DFT results

HSE06 ΔSCF on r2SCAN geometries predicts that an In atom (with a share of the trapped electrons; neighbours O at 2.07, 2.21, 2.21, 2.38 and 2.42 Å; nearest metal Ga at 2.86 Å; 1.81 Å from the defect) at an O vacancy holding one H (charge -1; as H on metal; the missing O was bonded to 4 In; nearest metals Ga at 1.7 Å, In at 1.7 Å, In at 1.8 Å, In at 3.2 Å and Zn at 3.6 Å) in amorphous indium gallium zinc oxide with an atomic ratio of In:Ga:Zn = 4:1:1 (remark: not checked against measurements; a learned potential made the glass; it may ionize in a larger cell; metals trap two of the electrons, and in HSE06 such forms are almost never as stable as charge +1; without the cell's charged background, about 0.2 eV higher per unit of positive charge) has a core-level In 3d binding-energy shift (relative to its element's mean in the defect-free film) of -0.17 eV.

LAK ΔSCF on r2SCAN geometries predicts that an In atom (neighbours O at 2.08, 2.18, 2.18 and 2.19 Å; H at 1.92 Å; nearest metal In at 3.09 Å; 1.92 Å from the defect) at an O vacancy holding one H (charge +1; as H on metal; the missing O was bonded to 3 In and 1 Ga; nearest metals In at 2.1 Å, In at 2.4 Å, In at 2.5 Å, Ga at 3.2 Å and Ga at 3.4 Å) in amorphous indium-gallium oxide (3:1 In:Ga) (remark: not checked against measurements; a learned potential made the glass; includes a lasting rearrangement of the glass; without the cell's charged background, about 0.2 eV higher per unit of positive charge) has a core-level In 3d binding-energy shift (relative to its element's mean in the defect-free film) of 0.26 eV.

HSE06 ΔSCF on r2SCAN geometries predicts that a random atom in amorphous indium-zinc oxide (1:5 In:Zn) (without defects) (remark: not checked against measurements; a learned potential made the glass) has a core-level In 3d binding-energy shift (relative to its element's mean in the defect-free film, mean over 4 sites) of -0.29 eV, a core-level In 3d binding-energy shift (relative to its element's mean in the defect-free film, lowest of 4 sites) of -0.58 eV, a core-level In 3d binding-energy shift (relative to its element's mean in the defect-free film, highest of 4 sites) of -0.13 eV, a scatter (1σ) of the core-level In 3d binding-energy shift (over 4 sites) of 0.21 eV, a core-level O 1s binding-energy shift (relative to its element's mean in the defect-free film, mean over 16 sites) of 0.02 eV and a core-level O 1s binding-energy shift (relative to its element's mean in the defect-free film, lowest of 16 sites) of -0.58 eV.

LAK ΔSCF on r2SCAN geometries gives an In atom (neighbours O at 2.07, 2.12, 2.16 and 2.28 Å; H at 1.92 Å; nearest metal Ga at 3.11 Å; 1.92 Å from the defect) at an O vacancy holding one H (charge +1; as H on metal; the missing O was bonded to 2 In and 2 Zn; nearest metals In at 1.9 Å, In at 2.4 Å, Zn at 2.8 Å, Zn at 2.8 Å and Zn at 3.0 Å) in InGaZnO<sub>4</sub> (amorphous, quench rate = 270 K/ps) (remark: not checked against measurements; a learned potential made the glass; without the cell's charged background, about 0.2 eV higher per unit of positive charge) a core-level In 3d binding-energy shift (relative to its element's mean in the defect-free film) of 0.44 eV.

r2SCAN ΔSCF gives an In atom (with a share of the trapped electrons; neighbours O at 2.07, 2.18, 2.21 and 2.30 Å; nearest metal In at 2.97 Å; 4.66 Å from the defect) at interstitial H (charge -1; as a hydroxyl; nearest metals In at 2.4 Å, In at 2.5 Å, In at 2.6 Å, In at 2.8 Å and In at 3.1 Å) in In<sub>2</sub>O<sub>3</sub> with an amorphous structure (remark: not checked against measurements; a learned potential made the glass; the structure isn't a minimum in HSE06; metals trap two of the electrons, and in HSE06 such forms are almost never as stable as charge +1; includes a lasting rearrangement of the glass; without the cell's charged background, about 0.2 eV higher per unit of positive charge) a core-level In 3d binding-energy shift (relative to its element's mean in the defect-free film) of -0.09 eV.

HSE06 ΔSCF on r2SCAN geometries predicts that an In atom (with a share of the trapped electrons; neighbours O at 2.14, 2.16, 2.21 and 2.21 Å; H at 2.37 Å; nearest metal In at 3.00 Å; 2.37 Å from the defect) at an O vacancy holding one H (charge -1; as H on metal; the missing O was bonded to 2 In and 2 Zn; nearest metals Zn at 1.9 Å, Zn at 2.0 Å, In at 2.2 Å, In at 2.4 Å and Zn at 3.3 Å) in amorphous In-Zn oxide (In:Zn = 1:2) (remark: not checked against measurements; a learned potential made the glass; it may ionize in a larger cell; metals trap two of the electrons, and in HSE06 such forms are almost never as stable as charge +1; without the cell's charged background, about 0.2 eV higher per unit of positive charge) has a core-level In 3d binding-energy shift (relative to its element's mean in the defect-free film) of -0.44 eV.

LAK ΔSCF on r2SCAN geometries predicts that an In atom (with a share of the trapped electrons; neighbours O at 2.10, 2.18, 2.35 and 2.52 Å; nearest metal Ga at 2.77 Å; 2.86 Å from the defect) at interstitial H (charge -1; as a hydroxyl; nearest metals Ga at 2.4 Å, Zn at 2.6 Å, Ga at 2.6 Å, Ga at 2.6 Å and In at 2.9 Å) in amorphous In-Ga-Zn oxide (In:Ga:Zn = 2:1:1) (remark: not checked against measurements; a learned potential made the glass; the structure isn't a minimum in HSE06; metals trap two of the electrons, and in HSE06 such forms are almost never as stable as charge +1; includes a lasting rearrangement of the glass; without the cell's charged background, about 0.2 eV higher per unit of positive charge) has a core-level In 3d binding-energy shift (relative to its element's mean in the defect-free film) of 0.22 eV.

HSE06 ΔSCF on r2SCAN geometries predicts that an In atom (neighbours O at 2.12, 2.14, 2.15, 2.21, 2.22 and 2.35 Å; nearest metal Ga at 2.90 Å) in amorphous indium gallium zinc oxide with an atomic ratio of In:Ga:Zn = 3:1:1 (pristine structure from quench run 1) (remark: not checked against measurements; a learned potential made the glass) has a core-level In 3d binding-energy shift (relative to its element's mean in the defect-free film) of 0.14 eV.

LAK ΔSCF on r2SCAN geometries gives an In atom (neighbours O at 2.07, 2.08, 2.12, 2.18 and 2.30 Å; nearest metal Zn at 3.04 Å) in amorphous In-Zn oxide (In:Zn = 1:1) (defect-free, quenched sample 4) (remark: not checked against measurements; a learned potential made the glass) a core-level In 3d binding-energy shift (relative to its element's mean in the defect-free film) of 0.05 eV.

HSE06 ΔSCF on r2SCAN geometries gives an In atom (with a share of the trapped electrons; neighbours O at 2.13, 2.21, 2.27 and 2.57 Å; nearest metal In at 3.15 Å; 2.41 Å from the defect) at interstitial H (charge -1; as a hydroxyl; nearest metals In at 2.4 Å, In at 2.7 Å, In at 2.7 Å, In at 2.8 Å and In at 3.0 Å) in amorphous In-Ga oxide (In:Ga = 1:2) (remark: not checked against measurements; a learned potential made the glass; it may ionize in a larger cell; metals trap two of the electrons, and in HSE06 such forms are almost never as stable as charge +1; includes a lasting rearrangement of the glass; without the cell's charged background, about 0.2 eV higher per unit of positive charge) a core-level In 3d binding-energy shift (relative to its element's mean in the defect-free film) of -1.07 eV.

LAK ΔSCF on r2SCAN geometries gives an In atom (with a share of the trapped electrons; neighbours O at 2.11, 2.16 and 2.34 Å; nearest metal Ga at 2.65 Å; 2.75 Å from the defect) at interstitial H (charge -1; as a hydroxyl; nearest metals Ga at 2.3 Å, In at 2.5 Å, In at 2.7 Å, In at 2.9 Å and Zn at 3.2 Å) in amorphous indium gallium zinc oxide with an atomic ratio of In:Ga:Zn = 2:2:1 (remark: not checked against measurements; a learned potential made the glass; metals trap two of the electrons, and in HSE06 such forms are almost never as stable as charge +1; without the cell's charged background, about 0.2 eV higher per unit of positive charge) a core-level In 3d binding-energy shift (relative to its element's mean in the defect-free film) of 0.04 eV.

HSE06 ΔSCF on r2SCAN geometries gives the nearest metal to an H on metal at interstitial H (charge -1) in amorphous indium gallium zinc oxide with an atomic ratio of In:Ga:Zn = 10:1:1 (remark: not checked against measurements; a learned potential made the glass; without the cell's charged background, about 0.2 eV higher per unit of positive charge; some sites include a lasting rearrangement of the glass; most sites probably have a lower form) a core-level In 3d binding-energy shift (relative to its element's mean in the defect-free film, mean over 14 sites where that is In) of -0.15 eV, a core-level In 3d binding-energy shift (relative to its element's mean in the defect-free film, lowest of 14 sites where that is In) of -0.61 eV, a core-level In 3d binding-energy shift (relative to its element's mean in the defect-free film, highest of 14 sites where that is In) of 0.21 eV, a core-level In 3d binding-energy shift (relative to its element's mean in the defect-free film, mean over the 4 sites where it's bonded to 4 O and 1 H) of 0.04 eV and a core-level In 3d binding-energy shift (relative to its element's mean in the defect-free film, mean over the 10 sites where it's bonded to 5 O and 1 H) of -0.22 eV.